Computed values

single Pt-for-Nb substitution in the uppermost atomic plane of Nb(110) by rev-vdW-DF2 (remark: this method missed its lab check on pure metals) -> Pt-for-Nb substitution energy vs. solid platinum and niobium -1.76 eV, segregation energy relative to the equivalent site 4.6 Å below the surface (negative if this site is favored) 0.16 eV
free-standing (110) slab of polar orthorhombic (Pca21) HfO₂ with 8 cation layers, c as the polar axis, lateral cell dimensions optimized, areas of the unrelaxed slab, no adsorbates by r²SCAN+rVV10 (remark: not checked against measurements; the k-mesh can miss a band edge) -> depth of the bulk conduction band minimum below the mean vacuum level of the two faces 1.31 eV
amorphous SiO₂ with a surface OH density of 4.1 nm⁻², surface O atom (bonded to 2 Si, and to Al of the adsorbate; 2.8 Å below the adsorbate-free surface's top heavy atom) beside the adsorbed product of the step O-H* + (O)2AlCl* → (O)3Al* + HCl (earlier: AlCl3 monomer binds at O-H and loses Cl as HCl, then the grafted group loses Cl as HCl to another O-H), θ = 0.69 nm⁻² by PBEsol ΔSCF on r²SCAN+rVV10 geometries (remark: its lab check passed, but had no case like this; one small patch, and a learned potential made the glass; the surface is metastable, as it has a lower form; the product may have lower forms) -> O 1s XPS peak position on a binding-energy scale zeroed at the adsorbate-free surface's vacuum level and calibrated with one measured line 538.77 eV, O 1s binding energy shift relative to the substrate peak 0.60 eV
the gas-phase dissociative ionization e⁻ + GaBr3(OMe2) → GaBr3 + Me2O⁺ + 2 e⁻ by B2GP-PLYP-D3(BJ)//ωB97X-D3(BJ) (remark: not checked against measurements) -> reaction threshold energy from thermochemistry at 0 K 10.86 eV
gas-phase dissociative ionization e⁻ + MoO2Cl(NEtMe) → MoO2Cl⁺ + NEtMe + 2 e⁻ by PBE0-D3(BJ)//ωB97X-D3(BJ) (remark: not checked against measurements) -> reaction threshold energy from thermochemistry at 0 K 12.95 eV
free-standing (001) slab of polar orthorhombic (Pca21) ZrO₂ with 6 cation layers, polar axis [001], 2 NH₃ added to each side of the 27 Å² surface cell, positive and negative refer to the as-cut polarization by r²SCAN+rVV10 (remark: not checked against measurements; the film left that phase as it relaxed, and what it became depends on the search; rough) -> triplet energy relative to the singlet 4.2 eV
Σ9 (221)[1-10] symmetric tilt grain boundary in fluorite CoSi2 by RPBE (remark: not checked against measurements; may include another fault beside the boundary; a lower structure may exist) -> γGB 0.798 J/m²
the gas-phase reaction Ag(NMe2) → AgH + MeN=CH2 by PBE0-D3(BJ) (remark: not checked against measurements) -> ΔH_298K for the reaction 42.9 kJ mol⁻¹, ΔS of reaction at T = 298 K and p = 1 bar 142 J/(mol K)
Pca2₁ Hf₀.₅Zr₀.₅O₂ with Ga on 6.25% and Ta on 6.25% of the cation sites, cell and ions relaxed to zero stress, single Hf₁₄Zr₁₄Ga₂Ta₂O₆₄ SQS cell, single-domain state, 1 along the long axis, 3 along P measured from the fluorite phase by LDA (remark: not checked against measurements) -> elastic modulus C11 379 GPa, elastic modulus C22 391 GPa, elastic modulus C33 387 GPa, elastic modulus C23 134 GPa, elastic modulus C13 118 GPa, elastic modulus C12 150 GPa
Zn_Mo in MoSi₂(112) (tetragonal, Si-terminated, site depth 5.0 Å) by r²SCAN+rVV10 on rescaled rev-vdW-DF2 geometries (remark: the same calculation in rev-vdW-DF2 missed its lab check on pure metals) -> Zn-for-Mo substitution energy vs. solid zinc and molybdenum 3.71 eV
MoF₆ on fluorinated r-TiO₂(110) with terminal and bridging F densities of 5.2 and 5.2 nm⁻², associative (non-dissociative) adsorption at 0.87 nm⁻² by RPBE-D3//r²SCAN+rVV10 (remark: not checked against measurements; depends on the slab's thickness; the surface is metastable, as it has a lower form) -> adsorption energy, negative when adsorption is favourable -0.28 eV
MoSi2-type Au₂Al, r²SCAN geometry by r²SCAN + Boltzmann transport with a constant mean free path (remark: not checked against measurements; the lattice has imaginary phonons at 295 K in one or more functionals) -> relative resistivity change in a transverse magnetic field (orbital effect, averaged over three axes, B times mean free path of 100 T nm) 0.54 %, relative resistivity change in a transverse magnetic field (orbital effect, averaged over three axes, B times mean free path of 1000 T nm) 23 %, orbital magnetoresistance with field parallel to current (average of three axes, B times mean free path = 100 T nm) 0.33 %, orbital magnetoresistance with field parallel to current (average of three axes, B times mean free path = 1000 T nm) 16 %
polar dissociation of an isolated NbH₂ molecule to NbH⁺ and H⁻ by electron impact by ωB97M-V//ωB97X-D3(BJ) (remark: not checked against measurements) -> reaction threshold energy from thermochemistry at 0 K 8.91 eV
CH on P's site in free-standing monolayer phosphorene by HSE06 (remark: not checked against measurements) -> formation energy when neutral (from graphite, H2 gas and black P) 0.54 eV, formation energy when neutral (with P from the monolayer itself and the rest from the elements) 0.55 eV
second transition state in the aqueous cleavage of the Ge-H bond of GeH(SiH3)F-H (a cluster model of SiGe) by HF, 3 further explicit waters, etchant at 1 mol/L, associative path; at this point: Ge-H breaks and 2 H transfers by B3LYP-D4/C-PCM -> internuclear distance of the scissile Ge–H bond to the leaving group 1.804 Å, imag. freq. (abs. value) 992 cm^-1
bare amorphous Al₂O₃ substrate, surface O atom (bonded to H and 2 Al; donating an H bond to O; 0.2 Å below the adsorbate-free surface's top heavy atom) beside reacted H2O (split into OH (on Al) and H (on O)), θ = 0.90 nm⁻² by PBEsol ΔSCF on r²SCAN+rVV10 geometries (remark: one small patch, and a learned potential made the glass; other products may be lower) -> O 1s XPS peak position on a binding-energy scale zeroed at the adsorbate-free surface's vacuum level and calibrated with one measured line 537.78 eV, O 1s binding energy shift relative to the substrate peak 0.89 eV
cleavage of the HfH₃–Cl bond in gas-phase HfH₃Cl by ωB97M-V//ωB97X-D3(BJ) (remark: not checked against measurements) -> bond dissociation energy (BDE) at 0 K 5.62 eV
wurtzite ZnO (P63mc), N on O's site next to a vacancy of Zn, charge 0, spin 1/2, about C1 symmetry, nucleus: Zn with 4 O at 1.93 to 2.07 Å, 2.9 Å from the atom with the most spin by DD-PBE0 on HSE06 geometries (remark: this charge is never the stable one; the isotropic part lacks core polarization) -> isotropic part of the zinc-67 hyperfine coupling 1.62 MHz, b(⁶⁷Zn) (hyperfine convention A∥ = a + 2b) 0.54 MHz
C2 adsorbed on Cu(111) by rev-vdW-DF2 (remark: this method missed its lab check) -> E_f (vs. CH₄(g), H₂(g)) 4.64 eV
polar orthorhombic (Pca21) Hf0.5Zr0.5O2 with Y on 6.25% of the cation sites, Gd on 6.25% of the cation sites and compensating vacancies on 3.12% of the O sites, stress-free, one quasi-random Hf14Zr14Y2Gd2O62 cell, single domain, axis 1 the long one and 3 along the polarization as counted from fluorite by LDA (remark: not checked against measurements) -> d33 -2.1 pm/V, d31 4.1 pm/V, d32 -3.8 pm/V, d15 4.6 pm/V, d24 13.5 pm/V, thin-film piezoelectric coefficient d33,f along c, substrate-clamped -2.12 pm/V
Ruddlesden-Popper form of Ca₃Ti₂O₇, (001) film at +2% biaxial strain, space group Cmc21, the ideal Ruddlesden-Popper cell's axes a ≤ b by PBEsol (remark: the same calculation in r2SCAN+rVV10 missed its lab check; the cell is polar, so this may be a frozen ferroelectric's response; r2SCAN+rVV10 missed a lab check of how strain shifts anatase's soft mode) -> soft phonon frequency for polarization along a 141 cm^-1, frequency of the soft mode polarized along b 141 cm^-1, ω_soft (E ∥ c) 203 cm^-1, a-axis soft-mode contribution normalized to the a-axis ionic dielectric constant 0.21, soft-mode fraction of the ionic dielectric tensor component ε_ion,bb 0.21, fractional soft-mode contribution to ε_ion along c 0.19
AlN(10-10), with one NH2 on each top Al and one H on each top N, after adsorbing 6.5 HF per nm², surface unit cell of 0.93 nm² by r²SCAN+rVV10 (remark: from a provisional projection) -> ICOHP(H-N), mean for added H bonded to 1 N -9.19 eV, mean ICOBI per H–N bond, added H with 1 N neighbors 0.89
amorphous In-Ga-Zn oxide (In:Ga:Zn = 1:3:2), metal with a share of the trapped electrons at an O vacancy (charge 0) by r²SCAN (remark: such values missed their lab check; a learned potential made the glass) -> ⁶⁷Zn nuclear quadrupole coupling constant C_Q (mean absolute value, 4 sites with Zn in that position) 23.5 MHz, minimum absolute nuclear quadrupole coupling constant C_Q of zinc-67 among 4 sites where that atom is zinc 12.8 MHz, upper end of the range of ⁶⁷Zn C_Q magnitudes across 4 sites occupied by zinc 36.5 MHz, 1σ dispersion in the magnitude of C_Q (e²qQ/h) for ⁶⁷Zn over 4 zinc sites 10.0 MHz, arithmetic mean of the unsigned ⁷¹Ga quadrupole couplings C_Q (eQV_zz/h) at 23 such gallium sites 18.5 MHz, magnitude of the weakest ⁷¹Ga NMR quadrupolar coupling C_Q among 23 such Ga sites 5.4 MHz
intermediate in the gas-phase ligand-exchange reaction ReCl₅ + AlH₃ → ReHCl₄ + AlH₂Cl, triplet, with both the old and the new bonds, off the path by ωB97X-D3(BJ) -> molar entropy at 298 K and 1 bar referenced to the isolated reactants -144.0 J/(mol K), Re–Al bond length (additional bond between the reactants) 2.93 Å, Mayer bond order of the additional Re–Al bond between the two reactants 0.22, total Hirshfeld charge of the reactant 1 fragment 0.01 e, integrated spin density on the atoms of reactant 1 1.98